Calculated properties

Formula; Space group; Method; Bulk modulus [GPa]
Ga2SiO4F2; Pnma, #62; DFT-r2SCAN; 150